First-principles data

## Si(100)-(2×1), with one H on each dimer atom, band of the bend of SiH bonded to three Si (mixed with the symmetric Si-C stretch of CH3 bonded to Si; 3 modes per cell) at the reacting site after the step Si-H* + SiMe3Cl → Si-SiMe3* + HCl, 1.2 nm² cell
r²SCAN+rVV10 results
remark: not checked against measurements; this method's intensities are noisy on Si and Ge, and weak ones by twofold or more; the product may have lower forms
out-of-plane IR intensity per cell: 6.0 km/mol

## NH2/NH-terminated β-Si3N4(0001) (6.0 NH2 nm⁻², 6.0 NH nm⁻²), band of the N-H stretch of weakly hydrogen-bonded NH2 bonded to Hf and Si (the lower in wavenumber of 2 such; one mode per cell) at the reacting site after the step N-HfCl3* + NH3 → N-HfCl2(NH2)* + HCl (earlier: HfCl4 binds at N-H and loses Cl as HCl), computational cell 1.5 nm² in area
r²SCAN+rVV10 results
remark: not checked against measurements; the product may have lower forms
out-of-plane IR intensity per cell: 33 km/mol

## amorphous SiO2 with 4.1 OH per nm², band of the bend of SiH bonded to two Cl and O (the lower in wavenumber of 2 such; one mode per cell) at the reacting site after the step O-H* + SiHCl3 → O-SiHCl2* + HCl, 1.5 nm² cell
DFT-PBEsol results
remark: not checked against measurements; one small patch, and a learned potential made the glass; the product may have lower forms; rough, from few k-points
IR band intensity per simulation cell (sum over both field directions parallel to the surface): 74 km/mol

## (2×1)-reconstructed Ge(100) surface with each dimer capped by one OH and one H and all OH on the same side of the row, band of the Ge-O stretch of O bonded to Ge and Hf (mixed with the Hf-O stretch of O bonded to Ge and Hf; the higher in wavenumber of 2 such; one mode per cell) at the reacting site after the step O-H* + Hf(NMe2)4 → O-Hf(NMe2)3* + HNMe2, computational cell 1.3 nm² in area
DFT-PBEsol results
remark: not checked against measurements; the product may have lower forms
out-of-plane IR intensity per cell: 230 km/mol

## hydroxylated monoclinic HfO2(-111), with 2.3 terminal OH and 2.3 bridging OH per nm², band of the bend of OH bonded to two Hf (the 2nd highest in wavenumber of 5 such; 2 modes per cell) at the reacting site after the step (O)2HfCl2* + H2O → (O)2HfCl(OH)* + HCl (earlier: HfCl4 binds at O-H and loses Cl as HCl, then the grafted group loses Cl as HCl to another O-H), 1.3 nm² cell
DFT-PBEsol results
remark: not checked against measurements; the product may have lower forms; rough, from few k-points
IR band intensity per simulation cell (sum over both field directions parallel to the surface): 290 km/mol

## clean AlN(10-10), band of the N-H stretch of NH bonded to three Al (one mode per cell) at the reacting site after the step N2H4(g) → N2H3* + H* (at two bonded surface atoms (bare Al and bare N)), 1.2 nm² cell
r²SCAN+rVV10 results
remark: not checked against measurements; the product may have lower forms
out-of-plane IR intensity per cell: 3.2 km/mol